Calculated properties

r2SCAN meta-GGA predicts that Pt3Pd2Cu (P-3m1) (under 3 GPa) has a reflectivity R(λ = 589 nm) of 72.81 %, a 589 nm refractive index of 1.986, an Im(ñ) at 589 nm of 4.505, a 193 nm refractive index of 1.293 and an Im(ñ) at 193 nm of 1.475.
DFT (PBEsol) predicts that Fe4Cd3Ge (P4/mmm) has a bulk modulus B0 of 128 GPa.
PET-MAD-S 1.6 (machine-learned potential) gives SrAu4Sb4 (I4/m) a volume per atom of 27.6 Å³ per atom.
DFT (PBEsol) gives CsMnCoCl6 (P312) a maximum local spin moment of 4.349 μ_B.
r2SCAN meta-GGA gives BaLaAlO4 (I4mm) a volume per atom of 13.6 Å³ per atom.
DFT (PBEsol) predicts that Nb9AsO25 (P4/n) (-3% axial strain in the [110] direction) has a direction-averaged hole mass mh (harmonic mean) of 4.200 m0, an E_strain of 8.130 meV per atom and a uniaxial stress σ (positive in tension) of -6.320 GPa.
DFT (PBEsol) predicts that chalcopyrite CuGaTe2 (I-42d) has a volumetric mass density of 6.017 g cm⁻³, a nearest-neighbor distance averaged over all atoms of 2.567 Å, a lattice parameter along the a axis of 5.988 Å, a lattice constant c of 11.96 Å and an average Te-site bond length (4 nearest neighbors) of 2.593 Å. In experiments on it, the density is 5.99 g/cm³ (chalcopyrite) and a = 6 Å (chalcopyrite, 300 K).
PET-OMat-S (machine-learned potential) gives AgGa (Pm-3m) a formation energy per atom of 0.07 eV/atom.
DFT (PBEsol) predicts that Mn2SbBi (R-3m) has a net spin moment of 1.87 μB/atom.
optPBE-vdW predicts that AlTeF (P-1) has a calculated Eg (direct) of 2.200 eV.
SevenNet-l3i5 (machine-learned potential) predicts that Cu7Ag (P-6m2) has a formation energy per atom of 0.05 eV/atom.
DFT (PBEsol) gives Au3Cu4In2 (C2/m) a bulk modulus B0 of 140 GPa.
TASK predicts that AgSb2PSe2 (I-4m2) has an electronic density of states near the Fermi level (within about 0.2 eV) of 0.342 states/eV per atom.
HSE03 predicts that LiFeI4 (P2/m) (ferromagnetic (001) planes stacked antiferromagnetically) (remark: doubtful: a label or description may not fit the structure that was computed) has a maximum local spin moment of 3.884 μ_B.
DFT (PBEsol) gives YV2Al4 (I4/mmm) a formation energy per atom of -0.35 eV/atom.
DFT-LDA gives Rb2Ag2ZrSe4 (C222) (remark: doubtful) a direction-averaged hole mass mh (harmonic mean) of 1.032 m0.